Calculated properties

* Nd5As2O10Cl (C2/m): r²SCAN maximum polar-mode LO frequency ω_LO 767 1/cm